Computed values

At the r²SCAN level, W2PtPd3 intermetallic (Pmm2, No. 25) shows an a-axis length of 2.760 Å, a lattice parameter b of 3.940 Å, a c of 8.226 Å, a mass per unit volume of 16.37 g/cm3 and a mean nearest-neighbour distance of 2.719 Å.
At the r²SCAN+rVV10 level, PbHg2SeTe2 (P3m1) shows a density of electronic states g(E) within roughly 0.2 eV on either side of the Fermi level of 0.276 states/eV per atom.
According to PBEsol+DMFT, MnAlSn intermetallic (Pnma, No. 62) (+0.8% (001) biaxial strain) has a calculated VBM–CBM gap of 0.00 eV.
At the r²SCAN level, aluminum selenide (AlSe) (Pnnm, No. 58) shows an εs of 8.7.
At the r²SCAN level, Pb2MgSnS4 (P2/m) shows a calculated VBM–CBM gap of 0.00 eV.
At the mBJ level, Mg6SO3Se2 (P1, No. 1) shows a CBM effective mass of 0.34 mₑ.
At the LC-ωPBE level, SrTiO3 (P21/m) shows a calculated direct band gap of 11.36 eV. Experiment gives SrTiO3 (cubic perovskite, Pm-3m) a smallest direct gap of 3.75 eV.
At the r²SCAN+D3(BJ)-ATM level, Cs2TiBr4Cl2 (I4/mmm) shows a V/N of 32.7 A^3/atom.
According to HSE06, Mg2Cd2TeS3 (Cm, No. 8) (remark: doubtful) has a harmonic mean of the directional hole effective masses of 0.508 mₑ.
According to PET-MAD-S 1.6 (machine-learned potential), strontium nitride (Sr3N2) (P-3m1, No. 164) (remark: doubtful: it relaxed to a cell whose proportions differ from the given one's by over 8%) has a V/N of 26.7 A^3/atom.
At the SevenNet-l3i5 (machine-learned potential) level, V4NiPd intermetallic (Cmmm, No. 65) shows a heat of formation of -0.11 eV atom⁻¹.
According to MACE-MPA-0 (machine-learned potential), Pd5Sn intermetallic (R32, No. 155) has a bulk elastic modulus of 148 GPa.